Calculated properties

| Compound | Space group | System | Method | Remark | Energy of formation [eV] |
|---|---|---|---|---|---|
| ScIn2AlN4 | C2/m | neutral Al-on-In antisite, 32-atom cell, from the pure elements | r2SCAN meta-GGA | doubtful: it includes the strain energy of another functional's geometry | -2.60 |